Calculated properties

- monoclinic HfO$_2$(001) film on an amorphous SiO$_2$ substrate, Hf atom (bonded to 6 O at 1.94 to 2.58 Å; 2.3 Å from the defect's centre; 1.0 Å into the monoclinic HfO2 from the interface) at an O vacancy (charge 0; 2.6 Å into the monoclinic HfO2 from the interface) in a stack: HSE06 ΔSCF (remark: atoms' shifts narrowly missed their lab check; one small model of the interface; the frozen core made Hf's shifts 21% too large in test molecules) Hf 4f binding energy shift with respect to the average peak position within the monoclinic HfO$_2$ without the defect -0.62 eV
- monoclinic HfO2 (P21/c), interstitial Cu, charge +3, atom: Hf with 7 O at 2.03 to 2.21 Å and 1 Cu at 2.58 Å, 2.6 Å from the defect: HSE06 ΔSCF on r2SCAN geometries (remark: such values missed their lab check, which had only other elements; the frozen core may make Hf's shifts 10 to 20% too large) Hf 4f binding energy shift with respect to the pristine bulk 0.76 eV
- HZO (Pc), oxygen divacancy, polar orthorhombic phase, Hf and Zr in alternate (001) planes, charge -2, on the O site with 2 Hf at 2.04 to 2.13 Å and 1 Zr at 2.17 Å and the O site with 2 Hf at 2.13 to 2.25 Å and 2 Zr at 2.13 to 2.26 Å, atom: Hf with 5 O at 2.09 to 2.31 Å, 1.9 Å from the defect: r2SCAN ΔSCF (remark: such values missed their lab check, which had only other elements; the frozen core may make Hf's shifts 10 to 20% too large) Hf 4f binding energy shift with respect to the pristine bulk -1.60 eV, Hf 4f BE shift due to initial-state effects, relative to the perfect lattice -0.65 eV, final-state contribution to the Hf 4f core-level shift relative to the perfect crystal -0.95 eV
- TiN(001)/a-HfO$_2$/TiN(001) MIM structure with 5.2 added oxygen atoms per nm², Hf atom (bonded to 7 O at 2.05 to 2.40 Å; 2.5 Å from the defect's centre; 3.5 Å into the amorphous HfO2 from the electrode's outer plane) at an O vacancy (2.1 Å into the amorphous HfO2 from the electrode's outer plane) in a stack: PBEsol ΔSCF on r2SCAN geometries (remark: atoms' shifts narrowly missed their lab check; one small model of the interface; the stack has a lower, rebuilt form; the shift's zero is unsure by a few tenths of an eV; the frozen core made Hf's shifts 21% too large in test molecules) shift in the hafnium 4f core-electron binding energy from its mean between 3 and 5.5 Å from the metal in defect-free amorphous HfO$_2$ 0.49 eV, Hf 4f core-level shift in the initial-state approximation, referenced to the average over sites 3–5.5 Å from the metal in defect-free a-HfO$_2$ 0.70 eV, final-state binding-energy shift ΔE$_{final}$ of Hf 4f w.r.t. the site average in pristine a-HfO$_2$ at a distance of 3 to 5.5 Å from the metal -0.21 eV